Calculated properties

With HSE06 on r2SCAN geometries, we obtain for an H atom (neighbours Ga at 1.72 Å (which has 4 O), Zn at 1.74 Å (3 O); nearest O at 2.48 and 2.61 Å) at an O vacancy holding one H (charge 0; as H on metal; the missing O was bonded to 2 Ga and 1 Zn; nearest metals Ga at 1.7 Å, Zn at 2.0 Å, Ga at 2.3 Å, Zn at 3.0 Å and Zn at 3.4 Å) in low-density amorphous InGaZnO4 (5.24 g/cm³) (remark: a learned potential made the glass; it may ionize in a larger cell; this form is never the stable one in HSE06) a spin-up minus spin-down s-electron count in the atomic PAW sphere of 0.002 electrons.
With DFT (r2SCAN), we obtain for a Zn atom (neighbours O at 1.97, 1.97, 1.99 and 2.04 Å; nearest metal Zn at 2.93 Å; 4.66 Å from the defect) at an O vacancy with one H 2.1 Å away (charge 0; as H on metal; the missing O was bonded to 4 Zn; the metals nearest to the vacant site are Zn at 1.9 Å, Zn at 2.0 Å, Zn at 2.1 Å, Zn at 2.4 Å and Zn at 2.7 Å) in non-crystalline In-Zn oxide of metal composition In:Zn = 1:5 (remark: a learned potential made the glass; it may ionize in a larger cell; this form is never the stable one in HSE06) a spin-up minus spin-down s-electron count in the atomic PAW sphere of 0.004 electrons, a l = 1 projected spin population in the atom's PAW augmentation sphere of 0.002 electrons and an on-site d spin population (PAW sphere) of 0.000 electrons.
Calculations on an In atom (neighbours O at 2.07, 2.09, 2.09, 2.16 and 2.59 Å; nearest metal Ga at 3.04 Å; 1.97 Å from the defect) at an O vacancy (charge +1; the missing O was bonded to 1 In and 2 Ga; nearest metals Ga at 1.8 Å, In at 2.0 Å, Ga at 2.2 Å, Zn at 3.0 Å and In at 3.2 Å) in a-InGaZnO (In:Ga:Zn = 2:3:1) with LAK on r2SCAN geometries (remark: a learned potential made the glass; this form is never the stable one in HSE06) yield a spin-up minus spin-down s-electron count in the atomic PAW sphere of 0.025 electrons, a l = 1 projected spin population in the atom's PAW augmentation sphere of 0.036 electrons and an on-site d spin population (PAW sphere) of 0.015 electrons.
Calculations on a Ga atom (neighbours O at 1.84, 1.86 and 1.92 Å; H at 1.57 Å; nearest metal Ga at 3.25 Å; 1.57 Å from the defect) at an O vacancy holding one H (charge 0; as H on metal; the missing O was bonded to 3 In and 1 Ga; nearest metals Ga at 2.1 Å, In at 2.5 Å, In at 2.7 Å, In at 3.2 Å and In at 3.2 Å) in non-crystalline In-Ga oxide of metal composition In:Ga = 1:1 with DFT (r2SCAN) (remark: a learned potential made the glass; this form is never the stable one in HSE06) yield a spin-up minus spin-down s-electron count in the atomic PAW sphere of 0.006 electrons, a l = 1 projected spin population in the atom's PAW augmentation sphere of 0.010 electrons and an on-site d spin population (PAW sphere) of 0.001 electrons.
Calculations on an O atom (neighbours Zn at 2.06 Å (which has 4 O), In at 2.20 Å (5 O), In at 2.24 Å (5 O), In at 2.53 Å (6 O), In at 2.54 Å (6 O); 2.89 Å from the defect) at an O vacancy with one H 2.1 Å away (charge 0; as H on metal; the missing O was bonded to 2 In, 1 Ga and 1 Zn; the metals nearest to the vacant site are In at 1.7 Å, In at 1.8 Å, Ga at 2.5 Å, Zn at 2.6 Å and Zn at 3.2 Å) in a-InGaZnO (In:Ga:Zn = 2:1:3) with DFT (r2SCAN) (remark: a learned potential made the glass; this form is never the stable one in HSE06) yield a spin-up minus spin-down s-electron count in the atomic PAW sphere of 0.003 electrons and a l = 1 projected spin population in the atom's PAW augmentation sphere of 0.053 electrons.
With HSE06 on r2SCAN geometries, we obtain for a Ga atom (neighbours O at 1.87, 1.87, 1.91 and 1.97 Å; nearest metal Ga at 2.69 Å; 4.82 Å from the defect) at an O vacancy holding one H (charge 0; as H on metal; the missing O was bonded to 3 Ga; nearest metals Ga at 1.5 Å, Ga at 2.9 Å, Ga at 3.1 Å, Ga at 3.2 Å and Ga at 3.3 Å) in amorphous Ga-Zn oxide (Ga:Zn = 5:1) (remark: a learned potential made the glass; this form is never the stable one in HSE06) a spin-up minus spin-down s-electron count in the atomic PAW sphere of 0.035 electrons, a l = 1 projected spin population in the atom's PAW augmentation sphere of 0.044 electrons and an on-site d spin population (PAW sphere) of 0.022 electrons.
Calculations on an H atom (neighbours Ga at 1.61 Å (which has 3 O), In at 2.07 Å (4 O); nearest O at 2.46 and 2.53 Å) at an O vacancy holding one H (charge 0; as H on metal; the missing O was bonded to 2 In and 2 Ga; nearest metals In at 1.8 Å, Ga at 2.1 Å, In at 2.5 Å, Ga at 2.9 Å and In at 3.0 Å) in non-crystalline In-Ga oxide of metal composition In:Ga = 2:1 with HSE06 on r2SCAN geometries (remark: a learned potential made the glass; it may ionize in a larger cell; this form is never the stable one in HSE06) yield a spin-up minus spin-down s-electron count in the atomic PAW sphere of 0.026 electrons.
Calculations on an O atom (neighbours Ga at 1.85 Å (which has 4 O), Ga at 2.03 Å (5 O), In at 2.21 Å (4 O); 3.55 Å from the defect) at an O vacancy with one H 3.4 Å away (charge 0; as H on metal; the missing O was bonded to 1 In, 2 Ga and 1 Zn; the metals nearest to the vacant site are In at 1.8 Å, Zn at 2.0 Å, Ga at 2.5 Å, Ga at 3.2 Å and Ga at 3.3 Å) in a-InGaZnO (In:Ga:Zn = 1:2:1) with LAK on r2SCAN geometries (remark: a learned potential made the glass; this form is never the stable one in HSE06) yield a spin-up minus spin-down s-electron count in the atomic PAW sphere of 0.004 electrons and a l = 1 projected spin population in the atom's PAW augmentation sphere of 0.057 electrons.
With DFT (r2SCAN), we obtain for an H atom (neighbours In at 1.89 Å (which has 4 O), In at 1.91 Å (5 O); nearest O at 2.33 and 2.35 Å) at an O vacancy with one H 3.6 Å away (charge 0; as H on metal; the missing O was bonded to 3 In and 1 Ga; the metals nearest to the vacant site are Zn at 1.7 Å, Ga at 1.8 Å, In at 2.5 Å, Zn at 2.9 Å and Zn at 3.5 Å) in a-InGaZnO (In:Ga:Zn = 3:1:2) (remark: a learned potential made the glass; this form is never the stable one in HSE06) a spin-up minus spin-down s-electron count in the atomic PAW sphere of 0.008 electrons.
With DFT (r2SCAN), we obtain for a Zn atom (neighbours O at 1.96, 2.00, 2.12 and 2.20 Å; H at 1.88 Å; nearest metal Zn at 2.74 Å; 1.88 Å from the defect) at an O vacancy holding one H (charge 0; as H on metal; the missing O was bonded to 4 Zn; nearest metals Zn at 1.9 Å, Zn at 1.9 Å, Zn at 2.2 Å, Zn at 2.7 Å and Zn at 2.9 Å) in non-crystalline Ga-Zn oxide of metal composition Ga:Zn = 1:5 (remark: a learned potential made the glass; it may ionize in a larger cell; this form is never the stable one in HSE06) a spin-up minus spin-down s-electron count in the atomic PAW sphere of 0.004 electrons, a l = 1 projected spin population in the atom's PAW augmentation sphere of 0.005 electrons and an on-site d spin population (PAW sphere) of 0.003 electrons.
Calculations on an In atom (neighbours O at 2.04, 2.10, 2.13, 2.16 and 2.23 Å; nearest metal In at 3.04 Å; 4.28 Å from the defect) at an O vacancy (charge +1; the missing O was bonded to 2 In, 1 Ga and 1 Zn; nearest metals Ga at 2.2 Å, Zn at 2.2 Å, In at 2.4 Å, In at 2.7 Å and In at 3.2 Å) in a-InGaZnO (In:Ga:Zn = 2:1:1) with DFT (r2SCAN) (remark: a learned potential made the glass; this form is never the stable one in HSE06) yield a spin-up minus spin-down s-electron count in the atomic PAW sphere of 0.002 electrons, a l = 1 projected spin population in the atom's PAW augmentation sphere of 0.000 electrons and an on-site d spin population (PAW sphere) of 0.000 electrons.
Calculations on a Ga atom (neighbours O at 1.82, 1.87, 1.97 and 1.98 Å; nearest metal Ga at 2.67 Å; 3.84 Å from the defect) at an O vacancy (charge +1; the missing O was bonded to 3 Ga; nearest metals Ga at 1.9 Å, Ga at 2.2 Å, Ga at 3.1 Å, Ga at 3.1 Å and Ga at 3.2 Å) in amorphous Ga2O3 with HSE06 on r2SCAN geometries (remark: a learned potential made the glass; this form is never the stable one in HSE06) yield a spin-up minus spin-down s-electron count in the atomic PAW sphere of 0.040 electrons, a l = 1 projected spin population in the atom's PAW augmentation sphere of 0.045 electrons and an on-site d spin population (PAW sphere) of 0.014 electrons.